1. CaHgI2 (R-3m), (11-20) surface, 6.6 Å film: WC E<sub>surf</sub> 0.30 J m⁻²
2. tetragonal Fe<sub>3</sub>Mn<sub>2</sub>Ni<sub>2</sub>Pd<sub>3</sub>(110) (P4mm, No. 99), 7.6 Å film: DFT (r2SCAN) (remark: not the ground state) E<sub>surf</sub> 1.75 J m⁻²